Within ωB97X-D3(BJ), gaseous Co(NO)⁺ (doublet, cation of: nitrosylcobalt) is found to have a net Hirshfeld charge on the Co atom of 0.76 e, a Hirshfeld charge on the nitrosyl ligand of 0.24 e, a Hirshfeld spin on Co of 1.86 and a Hirshfeld spin population on the nitrosyl ligand of -0.86.